Calculated properties

SrCaO2 in P-3m1 | AM05 (remark: doubtful: it includes the strain energy of another functional's geometry) | energy relative to the P-3m1 order with 25% unlike pairs 0.619 meV/atom
orthorhombic Ag2TlRbTe2 in Pmma, No. 51, P2/m order with 50% unlike pairs | PET-OMAD-S (machine-learned potential) (remark: doubtful: a label or description may not fit the structure that was computed) | energy relative to the P-3m1 order with 25% unlike pairs 18.79 meV/atom